At the r2SCAN level, La2MnRh3Sn4 in P-4m2 shows a mean Bader basin volume (La) of 23.0 Å³, a mean Bader basin volume (Mn) of 16.0 Å³, a mean Bader basin volume (Rh) of 23.3 Å³ and a mean Bader basin volume (Sn) of 22.8 Å³.
At the r2SCAN level, Al2IrZr6 in P-62m, hexagonal shows an absorption of a small sphere in water (400 to 700 nm) of 14 μm²/μm³ and an absorption of a small sphere in water (700 to 1350 nm) of 5.4 μm²/μm³.